Compound & Space group & System & Functional & Remark & Result \\
\hline
CuAu-ordered GaAlAs2 & P-4m2 & - & LDA & - & ω$_{max}$(Γ) of the simulation cell 373.9 cm⁻¹ \\
HfN$_{3}$NbTi & C2, No. 5 & arsenic incorporated on the nitrogen sublattice ($\mathrm{As_{N}}$) (site 2 of 3), substitution level 1/15 & r2SCAN & - & substitutional energy 4.86 eV \\
Au$_{4}$Cr & I4/m, No. 87 & (110) slab, film thickness 13.8 Å & PW91 & - & work function Φ 4.97 eV \\
ordered RbCl$_{0.5}$I$_{0.5}$ & P4/mmm, No. 123 & (110) slab, film thickness 14.6 Å & r2SCAN+rVV10 & - & calculated band-gap energy 4.14 eV \\
LaY$_{2}$ & P$\bar{6}$m2, No. 187 & (11$\bar{2}$0) slab, film thickness 5.4 Å & PBEsol & - & average DOS within approximately ±0.2 eV of the Fermi level 2.030 states/eV per atom \\
CoCu & P$\bar{6}$m2, No. 187 & (11$\bar{2}$0) slab, film thickness 6.1 Å & LDA & - & work function Φ 4.65 eV \\
O$_{3}$W & Pm$\bar{3}$m, No. 221 & neutral missing tungsten atom ($\mathrm{V_{W}}$), 32-atom supercell & r2SCAN & - & net spin magnetisation per cell 6 Bohr magnetons; largest local magnetic moment (spin contribution) 0.792 Bohr magnetons \\
AlCdInO$_{4}$ & R3m, No. 160 & neutral missing cadmium atom ($\mathrm{V_{Cd}}$), 28-atom supercell & PBE & - & net spin magnetisation per cell 2 Bohr magnetons; largest local magnetic moment (spin contribution) 0.345 Bohr magnetons \\
NbSi$_{2}$ & P3$_{2}$12, No. 153 & - & r2SCAN & - & cell length a 4.793 Å; unit-cell edge length c 6.575 Å \\
C49 HfSi$_{2}$ & - & (001) slab, film thickness 9.1 Å & rev-vdW-DF2 & doubtful & average DOS within approximately ±0.2 eV of the Fermi level 0.297 states/eV per atom \\
BaPbSSe & R3m & - & PBE & - & calculated lowest direct band-gap energy E$_{dir}$ 1.669 eV \\
MgPbSe$_{2}$ & R$\bar{3}$m, No. 166 & (11$\bar{2}$0) slab, film thickness 8.1 Å & r2SCAN & - & ionisation energy 5.32 eV \\